Simulation summary

* interstitial hydrogen near the interface between amorphous HfO2 and the underlying amorphous In2O3, on the a-In2O3 side, 2.3 Å from interface 1, bonds: 1 O at charge +1, 2 In at charge -1: HISS (remark: one site in one model; one charge is only metastable; includes a wider rearrangement of the stack; its depth differs with its charge; the same calculation in HSE06 missed its lab check) +1/-1 CTL referenced to the VBM of amorphous In2O3 4.15 eV